Calculated properties

P63/mmc Cr2AlC(0001)/P63/m Ca5P3O12F(0001) interface
functional: r2SCAN+rVV10
shortest distance across: 2.15 Å
interface dipole: 2.13 eV

Fm-3m Fe3Si(111) on a P-3m1 SrMg2Sb2(0001) substrate
functional: r2SCAN+rVV10 with HSE06 band edges
remark: this method failed a lab check: a barrier's change between two metals on one substrate
electron barrier: 0.59 eV
hole barrier: 0.71 eV